First-principles data

Compound; Space group; Method; CIE L*; CIELAB a* (+ red, − green); CIELAB b*; Chroma C*
PdEu2Si3; P6/mmm; r2SCAN meta-GGA; 70; -1; 1; 2
Zn3PtSr2; Fmmm; r2SCAN meta-GGA; 83; -5; 9; 11
rock-salt zirconium carbide; -; r2SCAN meta-GGA; 72; 1; 5; 5
Al9Sr3Ba2; R-3m; r2SCAN meta-GGA; 79; -2; -2; 3